| Crystal | System | Theory | Remark | Result |
|---|---|---|---|---|
| SiO2 (amorphous, OH coverage 4.1 nm⁻²) | reaction O-H* + SiH2I2 → O-SiHI2* + H2 (first ligand exchange), 1.45 nm² cell | rev-vdW-DF2//r2SCAN+rVV10 | not checked against measurements; one patch of a glass that a learned potential made | ΔE_ads of the pre-reaction complex (negative when bound) -0.73 eV; E_rxn (non-interacting reactants to non-interacting products) -1.17 eV; ΔE_rxn (separated reactants → separated products, best site found) -1.36 eV; reaction energy from isolated reactants to adsorbed products (before desorption) -1.25 eV; energy required to desorb the gaseous product 0.08 eV |
| silicon (100)-(2×1) whose dimers each hold one OH and one hydrogen, with all OH on the same side of the row | etch step (*Si)2(*SiH)Si(OH) + HF(g) → (*Si)2(*SiH)SiF + H2O(g) (HF replacing OH), 1.18 nm² cell | ωB97M-V//r2SCAN+rVV10 | not checked against measurements | ΔE_ads before reaction (negative if bound) -0.66 eV; energy of the separated products relative to the separated reactants -0.33 eV; reaction energy from the separated reactants to the adsorbed products, before desorption -0.76 eV; energy change on desorption of the gaseous product 0.43 eV |
| otherwise H-covered Si(001)-2×1 | reaction SiH2Cl2(g) → SiH2Cl* + Cl* (dissociative adsorption; SiH2Cl goes to the Si atom and Cl to the Ge atom) at neighbouring atoms of two dimers in one row (bare Si and bare Ge), 2.36 nm² cell | rev-vdW-DF2//r2SCAN+rVV10 | not checked against measurements | adsorption energy of the reactant before it reacts (negative values mean binding) -0.40 eV; energy of the product relative to the separated reactants -1.92 eV; energy of reaction from isolated reactants to product, at the best site identified -2.33 eV |
| hydrogen-covered germanium (001) 2×1 surface | reaction GeH4(g) + H* → GeH3* + H2(g) (exchange with a surface group; the molecule's Ge atom gives one of its own H atoms to the leaving group, and takes the surface's) at a surface Ge atom, 2.56 nm² cell | HSE06-D3(BJ)//r2SCAN+rVV10 | not checked against measurements | adsorption energy of the reactant before it reacts (negative values mean binding) -0.32 eV; reaction energy with both reactants and products at infinite separation -0.53 eV; reaction energy from separated reactants to adsorbed products, before desorption -0.61 eV; ΔE_des of the gaseous product 0.08 eV |